## α-Ga2O3 (R-3c) with 1.56 at.% of the Ga sublattice occupied by Ce (6.5×10^20 cm^-3), periodic array of neutral dopants, at the undoped r2SCAN lattice, site symmetry 3
r²SCAN results
remark: not checked against measurements
⟨d_NN⟩ around Ce: 2.312 Å
shortest nearest-neighbour bond length at the cerium atom: 2.168 Å
largest distance from Ce to a nearest neighbor: 2.455 Å
displacement of the Ce atom from its ideal lattice site: 0.43 Å
M_tot per dopant: 0.88 μB
mean nearest-neighbour distance at the substitution site in the pristine host: 1.999 Å

## a-InGaO (In:Ga = 1:1), O atom (bonded to 3 In and 1 Ga; 2.43 Å from the defect) at interstitial H (charge +1; as a hydroxyl; nearest metals In at 2.4 Å, Ga at 2.4 Å, Ga at 2.5 Å, In at 2.6 Å and In at 3.8 Å)
LAK on r²SCAN geometries results
remark: such values missed their lab check; a learned potential made the glass
nuclear quadrupole coupling constant C_Q of ¹⁷O: 3.23 MHz

## InP (indium(III) phosphide) (F-43m, No. 216), Be dopant on the In sublattice at the P-core Lomer dislocation (pure edge), Burgers vector 1/2⟨110⟩, line along ⟨110⟩, glide plane (001), core structure: 5/7 ring, one defect per 16.7 Å of line
r²SCAN results
remark: the crystal between the cell's cores is strongly sheared
shortest interatomic distance to Be at the core in charge state -1: 2.16 Å
Loewdin partial charge of the beryllium atom at the dislocation core, for overall defect charge -1: 1.40 e
core-centre distance of the minimum-energy site, charge -1: 4.7 Å
excess Voronoi volume of its most stable site in the clean dislocation core, for charge state -1: -8.1 %

## cubic STO, silver on the titanium site (AgTi), chemical potentials referenced to the elemental phases
r²SCAN with HSE06 band edges results
remark: not checked against measurements
defect formation energy at mid-gap: 11.42 eV
thermodynamically stable charge state at E_F = E_VBM + E_g/2: -1 e

## baddeleyite-type hafnia, vacancy-sulfur pair (VO–SO), ground-state configuration in each charge state
r²SCAN results
remark: not checked against measurements
relaxation volume of the defect with charge +2, electron chemical potential at the VBM: 8.6 Å³
relaxation volume at charge +2, Fermi level at the bottom of the conduction band: 10.3 Å³
sensitivity of the defect formation energy to biaxial tensile strain in the (001) plane, charge state +2, electron chemical potential at the VBM: -158 meV/%
dE^f/dε under [100] uniaxial tension, charge state +2, E_F = E_V: -58 meV/%

## zinc blende ZnS, platinum in an interstitial position (Pt_i)
DD-RSH-CAM results
remark: a lower state may be missing; a further charge may be stable; this method missed its lab check
q_max (stable charge states): 2 e
lowest charge state that is stable: 0.00 e

## a-C:H with 36 at.% H (modeled as C96H54), reaction C=C + NH3 → C(NH2)-CH of one molecule with one C=C bond, typical C=C site, d = 1.32 Å, attacked C bonded to 3 C, opposite C bonded to 3 C at 116° and 126° to the C=C bond
r²SCAN on r²SCAN+rVV10 geometries results
remark: barely checked against measurements; the glass is a bond-switching model; probably about 0.2 eV too low, to judge by coupled cluster on molecules
transition-state energy relative to the gas-phase molecule and pristine glass: 3.36 eV
barrier to reaction from the molecule's energetically most favourable state beside the bond: 3.56 eV

## titanium-doped GaAs (F-43m) with a dopant concentration of 6.9×10²⁰ atoms/cm³ (3.12% of the gallium replaced), without spin-orbit coupling, r2SCAN cell size and shape kept as before doping, periodically spaced neutral dopants, local point group -42m
TASK on r²SCAN geometries results
remark: not checked against measurements; another form is close in energy, and other methods may prefer it
calculated mean energy of the second-lowest majority-spin impurity band in the gap above the valence band edge: 1.22 eV
calculated second-lowest majority-spin in-gap impurity band bottom above the VBM: 1.17 eV
calculated second-lowest majority-spin in-gap impurity band, top above E_VBM: 1.27 eV
occupation of the second-lowest majority-spin in-gap impurity band: 0.0 %
Ti weight of the second-lowest majority-spin in-gap impurity band: 82 %
projected weight on the titanium dopant's neighbours of the second-lowest majority-spin impurity band in the band gap: 2 %

## V_O+H near the interface of the HfO2/SiO2/Si(001) stack, 0.1 Å into amorphous SiO2 from interface 1, the upper Si(001) face against SiO2
HSE results
remark: one site in one model; not checked against measurements
E_b(H) at constant q = 0 (vs. free H atom, E_b > 0 means bound): 1.26 eV
E_b(H) at constant q = -1 (vs. free H atom, E_b > 0 means bound): 3.63 eV
H detachment energy to a free atom (electron chemical potential at the Si valence band top, positive if bound): 2.16 eV
binding energy relative to an isolated H atom with the Fermi level at Si midgap (positive = bound): 1.59 eV
dissociation energy to release a free H atom with the Fermi level at the CBM of Si (positive if bound): 1.63 eV

## Ge dangling bond (backed by two Si and one Ge) with B in place of the Ge near the interface of SiO2 on relaxed Si0.25Ge0.75(001), 1.4 Å deep in Si0.25Ge0.75, measured from interface 1
HISS results
remark: one site in one model; not checked against measurements
passivation reaction energy (negative if exothermic) exchanging atoms with α-rhombohedral B and Ge (Fermi level at mid-gap of Si0.25Ge0.75): 0.65 eV

## initially bare Si0.5Ge0.5(100)-p(2×2) with buckled dimers after adsorption of 1.6 H per nm², 1.23 nm² supercell
r²SCAN+rVV10 results
remark: one random arrangement of the alloy; this method missed its lab check on level shifts
ΔE_vac vs. the unmodified surface (referenced to the potential deep in the slab): -0.07 eV

## the reaction Pt(CH3)3Cp(g) + 8 NH3(g) → Pt(s) + 8 HCN(g) + 15 H2(g)
optB88-vdW//rev-vdW-DF2 results
remark: this method missed its lab check, putting depositions too far uphill
reaction energy without zero-point or thermal corrections: 15.47 eV
ΔG at 200 °C with each gas at 1 bar: 3.57 eV
ΔG at 300 °C with each gas at 1 bar: 1.78 eV
ΔG at 400 °C with each gas at 1 bar: -0.05 eV

## reaction Hf(NH2)CpCl2* → Hf(NH2)CpCl* + Cl* on Hf/N-terminated HfN(100)
RPBE//rev-vdW-DF2 results
remark: this method puts whole depositions too far uphill
reaction energy for separately adsorbed reactants and products: -0.21 eV

## 2H-molybdenum ditelluride, vanadium on the molybdenum site
DD-RSH-CAM results
minimum V–Te interatomic distance in charge state 0: 2.71 Å
V off-site displacement, q = 0: 0.04 Å
minimum V–Te interatomic distance in charge state -1: 2.70 Å
V off-site displacement, q = -1: 0.01 Å

## the reaction Rh(MeCp)(chd)* → Rh(cyclo[C(CH2)CHCHCHCH])(chd)* + H* on Rh(111) precovered with 5.7 NH per nm², 1.57 nm² cell, chd: 1,3-cyclohexadiene
r²SCAN+rVV10//rev-vdW-DF2 results
remark: the same calculation in rev-vdW-DF2 missed its lab check on clean surfaces' barriers; the barrier may be far too high, as the path may not begin at the reactant's lowest pose; any barrier to entering the layer is left out; the slab's lower magnetic state isn't used
E_a,app (from the gas-phase reactant): -0.17 eV

## wurtzite zinc(II) oxide (P6_3mc, No. 186), magnesium-copper pair (MgZn–CuZn), charge +1, spin 1, about C1 symmetry, nucleus: O with 1 Cu at 1.89 Å and 3 Zn at 1.99 to 2.04 Å, 1.89 Å from the atom with the most spin
r²SCAN on HSE06 geometries results
remark: in a test radical the isotropic part was over 25% off the all-electron value
isotropic hyperfine interaction with the oxygen-17 nucleus: -14.3 MHz
¹⁷O anisotropic HFCC A_aniso (A∥ = A_iso + 2A_aniso): -7.79 MHz

## Al(CH3CH(CH2)CH3)2(EtCp) adsorbed on Al-terminated NiAl(100)
rev-vdW-DF2 results
remark: a bond is so stretched that an adsorbate may be little more than its pieces; an adsorbate's ring lies on the surface, and has nearly left its metal; some starts fell apart, so it may be short-lived
d_min(Al_ads-Al_surf): 2.63 Å
d(C_ads–Al_surf), shortest: 2.03 Å
maximum C-C bond length within the adsorbate: 1.57 Å
longest Al-C bond length in the adsorbate: 2.01 Å

## the reaction CoCp(CO)2* → Co(cyclo[CCHCHCHCH])(CO)2* + H* on Co/Si-terminated CoSi2(110)
rev-vdW-DF2 results
remark: it probably has a faster way to split
d_TS(C-H), breaking bond: 1.58 Å
imaginary frequency of the transition state (magnitude, rigid slab): 1099 cm^-1
net QTAIM charge on the adsorbate in the transition state: -1.12 e
ZPE(TS) − ZPE(reactant state): -0.20 eV

## a-In–Ga–Zn–O with cation ratio In:Ga:Zn = 1:2:1, O atom (neighbours Ga at 1.85 Å (which has 5 O), Zn at 1.93 Å (5 O), In at 2.06 Å (6 O)), defect-free, melt-quenched sample 8, broadened by 1 eV, energy scale aligned to the experimental peak of ZnO
r²SCAN with a full core hole results
remark: such values missed their lab check; a learned potential made the glass
photon energy at which the O K-edge absorption cross section first reaches 0.25 Mb: 532.27 eV
center of gravity of the O K-edge absorption from 528 to 548 eV: 538.49 eV
O K-edge XAS peak position (1st of 2 peaks): 534.3 eV
O K-edge photoabsorption peak location (no. 2 of 2): 545.8 eV

## amorphous In-Zn oxide (In:Zn = 1:1), In atom (bonded to 6 O; 3.45 Å from the defect) at an O vacancy (charge +2; the missing O was bonded to 3 In and 1 Zn; nearest metals Zn at 1.8 Å, In at 2.5 Å, In at 2.7 Å, In at 2.7 Å and Zn at 3.0 Å)
r²SCAN results
remark: not checked against measurements; a learned potential made the glass; includes a lasting rearrangement of the glass; without the cell's charged background, about 0.2 eV higher per unit of positive charge; with the core hole its sign may differ
initial-state ΔBE(In 1s) vs. the In mean in the defect-free film: 0.25 eV
initial-state In 1s core-level binding energy shift relative to the same atom in the defect-free structure: 0.12 eV

## asymmetric 61.9° grain boundary (1 -5 5)/(-7 -1 1) (Σ17) in bcc Ta
r²SCAN + Landauer transport results
remark: this method missed its lab check; may depend on the cell's size; may not be converged
specific resistance (resistance × area): 0.754 fΩ m²
mean electron reflection probability for incidence from the (1 -5 5) grain: 56.1 %
mean electron reflection probability for incidence from the (-7 -1 1) grain: 57.3 %
area-normalised Landauer conductance, G/A: 0.7524 ×10¹⁵ S/m²

## reaction Ta(N(CH3)2)5(g) + 31/9 [Al(CH3)2Cl]2(g) + 2 H2(g) → Al3Ta(s) + 4/9 Al(CH3)3(g) + 31/9 Al(CH3)Cl2(g) + 5 CH3NCH2(g) + 9 CH4(g)
RPBE//rev-vdW-DF2 results
remark: this method missed its lab check, putting depositions too far uphill
reaction energy without zero-point or thermal corrections: 1.45 eV
ΔG at 200 °C with each gas at 1 bar: -6.68 eV
ΔG at 300 °C with each gas at 1 bar: -8.28 eV
ΔG at 400 °C with each gas at 1 bar: -9.85 eV

## w-aluminum nitride, magnesium-magnesium pair (MgAl–MgAl), charge 0, spin 1, about Cs symmetry, nucleus: Al with 4 N at 1.87 to 1.91 Å, 4.43 Å from the atom with the most spin, mean of 2 alike
PBEsol on HSE06 geometries results
²⁷Al nuclear quadrupole coupling constant (NQCC): 4.32 MHz
N↑ − N↓ in the atom's Voronoi cell: 0.000 electrons

## bare (010) face of beta-phase Ga2O3, reaction GaCl3* + DME(g) → GaCl3(DME)* (DME = 1,2-dimethoxyethane) at a top Ga atom (originally bonded to 3 O), 1.37 nm² supercell
rev-vdW-DF2//r²SCAN+rVV10 results
remark: not checked against measurements; a state may be metastable; the surface is metastable, as it has a lower form
ligand-uptake reaction energy: -0.84 eV

## ordered In0.25Al0.75As (P-43m, No. 215), palladium in an interstitial position (Pd_i), ordered alloy, under the most favorable growth conditions for the defect, Δμ_Pd = -0.75 eV relative to the elemental phase
r²SCAN with HSE06 band edges results
remark: a lower state may be missing; not checked against measurements
charge-state +1 formation energy (E_F at the VB maximum): 1.38 eV
charge-state 0 formation energy (E_F at the VB maximum): 1.57 eV
charge-state -2 formation energy (E_F at the VB maximum): 6.51 eV
defect formation energy at mid-gap: 1.57 eV

## the reaction TiCpCl3* → TiCpCl2* + Cl* on Al-terminated γ-TiAl(110) precovered with 17.5 Al per nm², 1.37 nm² cell
optB88-vdW//rev-vdW-DF2 results
remark: the same calculation in rev-vdW-DF2 missed its lab check on clean surfaces' barriers; an adsorbed state may be short-lived
transition-state energy relative to the adsorbed reactant: 0.07 eV

## gaseous SiMe(OMe)2, name: dimethoxo(methyl)silicon
binary-encounter-Bethe (BEB) theory on G0W0 levels//ωB97X-D3(BJ) results
remark: this method missed its lab check
total electron ionization (EI) cross-section maximum: 15.9 Å²

## OH-terminated α-cristobalite SiO2(101) with 4.9 OH nm⁻² as single silanols, reaction O-SiHCl2* + H2O2 → O-SiHCl(OOH)* + HCl (co-reactant's ligand exchange; following O-H* + SiHCl3 → O-SiHCl2* + HCl; the grafted Si is bonded to one O of the surface), cell area 1.63 nm²
RPBE//r²SCAN+rVV10 results
remark: r2SCAN+rVV10 missed its lab check on barriers; a higher saddle may lie on the way
activation energy E_a measured from the adsorbed state: 0.94 eV
saddle-point energy relative to the reactant asymptote: 0.79 eV
reverse barrier height measured from the adsorbed product state: 0.64 eV

## reaction of F⁻(aq) with the low-k SiOCH model cluster Si(CH3)(OH)2-OSiH3 that breaks the Si–O bond, with 2 extra explicit water molecules and 1 M etchant, via an associative route
ωB97M-V/SMD//B3LYP-D4 results
remark: this method missed its lab check
electronic energy of the reactant complex relative to the isolated reactants: -60.2 kJ mol⁻¹
TS1 electronic energy relative to the free reactants (Si-F bond forms): -26.6 kJ mol⁻¹
electronic energy of the adduct intermediate relative to the separated reactants: -42.4 kJ mol⁻¹
relative electronic energy of TS2 (Si-O scission, separated reactants as zero): -17.9 kJ mol⁻¹
ΔE_elec of the product complex vs. separated reactants: -37.8 kJ mol⁻¹

## c-BN:O (F-43m) with O_N on 6.25% of N sites, 5.3×10²¹ cm⁻³, periodically repeated neutral dopants, lattice constants fixed at the undoped r2SCAN values, no SOC
r²SCAN results
remark: the same calculation in HSE06 missed its lab check
calculated band gap change of the undoped host at the same electron concentration in a jellium background: -0.047 eV
optical mass of the pristine host at the same free-electron density with compensating jellium: 0.478 m0
unscreened ħω_p (undoped host, same electron count, jellium background): 3.91 eV

## baddeleyite (zirconium dioxide), niobium-fluorine pair (NbZr–FO), charge 0, spin 1, on the O site with 3 Zr at a mean 2.09 Å, about C1 symmetry, nucleus: Zr with 7 O at 2.06 to 2.27 Å, 3.38 Å from the atom with the most spin
r²SCAN on HSE06 geometries results
remark: hardly checked against measurements for such a metal; the isotropic part is numerically unsure by about 3 MHz; the isotropic part lacks core polarization; in a test radical the isotropic part was over 25% off the all-electron value
isotropic hyperfine parameter a for zirconium-91: -3.43 MHz

## CH3 adsorbed on Si-terminated NbSi2(10-12) precovered with 16.3 F per nm², 1.53 nm² cell
RPBE//rev-vdW-DF2 results
remark: the same calculation in rev-vdW-DF2 missed its lab check on clean surfaces; the surface itself rearranges; the layer rearranges into a higher form than its reference, and a lower one may exist; the layer has a lower arrangement that the search missed; may include a further rebuilding of the surface
E_ad (negative = bound): -1.49 eV
ΔE_ads relative to the clean surface (positive = weaker adsorption): 0.54 eV